First-principles data

r²SCAN+rVV10 gives Li2BaBi2 (I4/mmm) a net magnetic moment of 0.00 μB per atom.